Crystal; Case; Theory; Remark; Estimated asymptotic outward kinetic energy of AlF for an initial recoil energy of 27.5 eV [eV]; Estimated asymptotic outward kinetic energy of AlF for an initial recoil energy of 31.51 eV [eV]
rearranged form of amorphous Al2O3 with F, then modified (O replaced by 2 F: 0.9 per nm²); recoil ejection of AlF from the surface, kick along the outward surface normal applied to AlF as a unit, bridging ligands included, 3 Al-O, 1 Al-F and 1 F-Al surface bonds, Al 3.95 Å beneath the topmost atom, 1.11 nm² supercell, T = 0 K; r2SCAN molecular dynamics; "not checked against measurements; a learned potential made the glass"; 1.77; 7.41